First-principles data

## SrPb₂N₂ in P-3m1, trigonal
GGA-PBEsol results
shear modulus (Hill average): 29.19 GPa
Young's modulus (Hill average): 72.30 GPa
elastic constant C11: 134.3 GPa
elastic constant C12: 42.78 GPa
elastic constant C13: 19.04 GPa

## Sr₂CdGeN in P2₁/m, monoclinic, on the lattice of Sr2ZnGeN
PET-OMat-S (machine-learned potential) results
shear modulus (Hill average): 20.32 GPa
Young's modulus (Hill average): 54.62 GPa
Poisson's ratio (Hill average): 0.344
longitudinal speed of sound in a polycrystal: 4.044 km/s
transverse speed of sound in a polycrystal: 1.970 km/s
elastic Debye temperature: 229.3 K

## KAg₂TlSe₂ in P-3m1, trigonal
GGA-PBEsol results
shear modulus (Hill average): 16.62 GPa
Young's modulus (Hill average): 43.21 GPa
elastic constant C11: 83.43 GPa
elastic constant C12: 46.68 GPa
elastic constant C13: 19.76 GPa
elastic constant C33: 33.84 GPa

## HfIrGa₅ in P4/mmm, tetragonal
PET-MAD-S 1.6 (machine-learned potential) results
shear modulus (Hill average): 43.70 GPa
Young's modulus (Hill average): 114.2 GPa
elastic constant C11: 173.5 GPa
elastic constant C12: 49.66 GPa
elastic constant C13: 65.69 GPa
elastic constant C33: 177.2 GPa

## Fe₃Co₃Pt₂Ni₂ in P4mm, tetragonal
EAM (force field) results
remark: doubtful: it relaxed to a cell whose proportions differ from the given one's by over 8%
shear modulus (Hill average): 57.93 GPa
Young's modulus (Hill average): 158.4 GPa
elastic constant C11: 236.5 GPa
elastic constant C12: 188.3 GPa
elastic constant C13: 186.8 GPa
elastic constant C33: 208.1 GPa

## Co₂AgAl₃ in P3m1, trigonal
EAM (force field) results
shear modulus (Hill average): 38.61 GPa
Young's modulus (Hill average): 102.3 GPa
elastic constant C11: 176.1 GPa
elastic constant C12: 84.41 GPa
elastic constant C13: 65.48 GPa
elastic constant C33: 118.3 GPa

## HfTa4C4P in I4/mmm
MACE-MPA-0 (machine-learned potential) results
shear modulus (Hill average): 176.1 GPa
Young's modulus (Hill average): 442.2 GPa
elastic constant C11: 521.5 GPa
elastic constant C12: 239.5 GPa
elastic constant C13: 124.5 GPa
elastic constant C33: 692.1 GPa

## CdCl2 in R-3m
optB88-vdW results
shear modulus (Hill average): 10.71 GPa
Young's modulus (Hill average): 27.91 GPa
elastic constant C11: 54.05 GPa
elastic constant C12: 21.47 GPa
elastic constant C13: 13.14 GPa

## YWO₄ in I4₁/a, tetragonal
PET-MAD-S 1.6 (machine-learned potential) results
shear modulus (Hill average): 31.39 GPa
Young's modulus (Hill average): 88.11 GPa
elastic constant C11: 247.4 GPa
elastic constant C12: 148.8 GPa
elastic constant C13: 91.25 GPa
elastic constant C33: 227.1 GPa

## Mg2NbN3 in C2/c
r²SCAN results
shear modulus (Hill average): 76.21 GPa
Young's modulus (Hill average): 196.5 GPa
Poisson's ratio (Hill average): 0.289
longitudinal speed of sound in a polycrystal: 7.876 km/s
transverse speed of sound in a polycrystal: 4.288 km/s

## AgCu₃Au₃ in I4mm, tetragonal
MACE-MPA-0 (machine-learned potential) results
shear modulus (Hill average): 24.75 GPa
Young's modulus (Hill average): 69.50 GPa
elastic constant C11: 147.1 GPa
elastic constant C12: 97.36 GPa
elastic constant C13: 117.0 GPa
elastic constant C33: 125.8 GPa

## Ni₃Ir₂PtCu₉ in Cm, monoclinic
PET-OMat-S (machine-learned potential) results
shear modulus (Hill average): 74.51 GPa
Young's modulus (Hill average): 196.2 GPa
Poisson's ratio (Hill average): 0.317
longitudinal speed of sound in a polycrystal: 4.854 km/s
transverse speed of sound in a polycrystal: 2.515 km/s
elastic Debye temperature: 361.4 K

## Ni₃AuCu₂In₂ in Amm2, orthorhombic
MACE-MPA-0 (machine-learned potential) results
shear modulus (Hill average): 35.69 GPa
Young's modulus (Hill average): 97.21 GPa
Poisson's ratio (Hill average): 0.362
longitudinal speed of sound in a polycrystal: 3.983 km/s
transverse speed of sound in a polycrystal: 1.853 km/s
elastic Debye temperature: 254.4 K

## Ge₃P₄ in P-43m, cubic
r²SCAN results
shear modulus (Hill average): 48.20 GPa
Young's modulus (Hill average): 115.1 GPa
elastic constant C11: 109.9 GPa
elastic constant C12: 39.15 GPa
elastic constant C44: 59.28 GPa

## Au₂Ag₆As in Immm, orthorhombic, on the lattice of Au2Ag6Sb
PET-OMAD-S (machine-learned potential) results
shear modulus (Hill average): 25.34 GPa
Young's modulus (Hill average): 69.72 GPa
Poisson's ratio (Hill average): 0.376
longitudinal speed of sound in a polycrystal: 3.299 km/s
transverse speed of sound in a polycrystal: 1.472 km/s
elastic Debye temperature: 190.1 K

## NbRuMo₆ in P4/mmm, tetragonal
PET-OMat-S (machine-learned potential) results
shear modulus (Hill average): 97.97 GPa
Young's modulus (Hill average): 258.5 GPa
elastic constant C11: 365.8 GPa
elastic constant C12: 188.2 GPa
elastic constant C13: 163.3 GPa
elastic constant C33: 384.7 GPa

## TaCu₈ in I4/mmm, tetragonal
EAM (force field) results
shear modulus (Hill average): 49.78 GPa
Young's modulus (Hill average): 130.2 GPa
elastic constant C11: 170.5 GPa
elastic constant C12: 46.95 GPa
elastic constant C13: 107.2 GPa
elastic constant C33: 185.1 GPa

## ScZr₄In in Cmmm, orthorhombic
PET-MAD-S 1.6 (machine-learned potential) results
shear modulus (Hill average): 30.70 GPa
Young's modulus (Hill average): 80.84 GPa
Poisson's ratio (Hill average): 0.317
longitudinal speed of sound in a polycrystal: 4.261 km/s
transverse speed of sound in a polycrystal: 2.207 km/s
elastic Debye temperature: 258.5 K

## HgZn6Te7 in I-4m2
Stillinger-Weber (force field) results
shear modulus (Hill average): 18.81 GPa
Young's modulus (Hill average): 50.10 GPa
elastic constant C11: 77.50 GPa
elastic constant C12: 32.58 GPa
elastic constant C13: 39.14 GPa
elastic constant C33: 69.92 GPa

## CdPb₄SeTe₄ in Imm2, orthorhombic
SevenNet-l3i5 (machine-learned potential) results
shear modulus (Hill average): 18.09 GPa
Young's modulus (Hill average): 45.97 GPa
Poisson's ratio (Hill average): 0.271
longitudinal speed of sound in a polycrystal: 2.775 km/s
transverse speed of sound in a polycrystal: 1.556 km/s
elastic Debye temperature: 159.1 K

## Rb₃CsAg₂Bi₂ in Pm, monoclinic
GGA-PBEsol results
shear modulus (Hill average): 6.33 GPa
Young's modulus (Hill average): 16.65 GPa
Poisson's ratio (Hill average): 0.316
longitudinal speed of sound in a polycrystal: 2.085 km/s
transverse speed of sound in a polycrystal: 1.082 km/s

## K₂Ca₂SbBi in P4mm, tetragonal
r²SCAN results
shear modulus (Hill average): 9.86 GPa
Young's modulus (Hill average): 25.24 GPa
elastic constant C11: 39.14 GPa
elastic constant C12: 3.70 GPa
elastic constant C13: 13.81 GPa

## HfTi₂Mo₂N₅ in R3m, rhombohedral
SevenNet-l3i5 (machine-learned potential) results
shear modulus (Hill average): 38.87 GPa
Young's modulus (Hill average): 111.5 GPa
elastic constant C11: 347.3 GPa
elastic constant C12: 248.5 GPa
elastic constant C13: 246.7 GPa
elastic constant C33: 373.1 GPa

## LiHfRhGe in F-43m
vdW-DF-C09 results
shear modulus (Hill average): 67.84 GPa
Young's modulus (Hill average): 176.7 GPa
elastic constant C11: 196.3 GPa
elastic constant C12: 125.2 GPa
elastic constant C44: 104.4 GPa